| Crystal | Space group | System | Functional | Remark | Result |
|---|---|---|---|---|---|
| InCu2Ag2(10-11) slab | R-3m, no. 166 | 10.0 Å film | DFT-r2SCAN | - | work function φ 4.01 eV |
| CuPt5 | P4/mmm, no. 123 | - | PET-OMat-S (machine-learned potential) | - | volume 15.0 Å³/atom |
| HfNi6Si4 | P-6m2 | neutral Si vacancy (9-fold site), 33-atom cell, from the pure elements | DFT-PBEsol | - | formation energy 3.05 eV |
| V2Ti2GeSi | P4mm, no. 99 | - | SG4 | - | electronic DOS in a window of about ±0.4 eV centered on the Fermi energy 0.598 states/eV per atom |
| Zr6CuAs2 | - | (10-10) film, about 13 Å thick (on the ordered crystal's own axes), with Hf for the outermost Zr | optPBE-vdW | - | electronic DOS in a window of about ±0.2 eV centered on the Fermi energy 0.948 states/eV per atom |
| Pt7Mo | I4/mmm, no. 139 | - | r2SCAN+SOC | - | electronic DOS in a window of about ±0.4 eV centered on the Fermi energy 1.038 states/eV per atom |
| Fe2NbZrAsP | Pmn21, no. 31 | - | HSE03 | doubtful: it includes the strain energy of another functional's geometry | excess enthalpy over a mechanical mixture of Pmn21 ZrNbFe2P2 and Pmn21 ZrNbFe2As2 10.78 meV per atom |
| NiTaGe(100) slab | Pnma, no. 62 | 9.3 Å film | DFT-PBEsol | - | electronic DOS in a window of about ±0.2 eV centered on the Fermi energy 0.919 states/eV per atom |
| ordered Zr0.5Ti0.5Pd | - | (110) thin film, about 13 Å thick (on the ordered crystal's own axes), with Zn for the outermost Pd | DFT-r2SCAN | - | magnetic moment per atom 0.29 μB/atom |
| NbK3Se2Te2(110) slab | Fmm2, no. 42 | 20.2 Å film | DFT-PBEsol | - | γ_surf 0.19 J/m2 |
| Ga2Co2Sr(100) slab | P4/nmm, no. 129 | 8.3 Å film | DFT-r2SCAN | doubtful | magnetic moment per atom 0.30 μB/atom |
| ordered Cd0.25Zn0.75S | P-4m2, no. 115 | In_Zn defect (site 1 of 2), 1 in 12 | DFT-r2SCAN | - | ΔE_sub 1.78 eV |
| VPt3S8 | P-3m1 | Fe substituting for Pt (site 1 of 2), 1 in 9 | PBEsol+DMFT | - | largest paramagnetic-state d-shell local moment at long times 1.569 μ_B; largest equal-time local magnetic moment of any d shell 2.109 μ_B |
| MgCd3STe3 | P3m1 | - | PET-MAD-S 1.6 (machine-learned potential) | without LO-TO splitting | highest-frequency Γ mode without LO–TO splitting 284 cm^-1 |
| BeRbI3 | C2/m, no. 12 | Te_I defect (3-fold site), 1 in 18 | DFT-HSE06 | - | cell length a 13.12 angstrom; length of lattice vector b 10.24 angstrom; cell length c 6.156 angstrom; ⟨d_NN⟩ (dopant site, 2-fold coordination) 2.432 angstrom; lattice volume change on a per-atom basis -0.498 % |
| CrN(101) slab | I4/m, no. 87 | 8.5 Å film | DFT-PBEsol | - | work function φ 4.19 eV |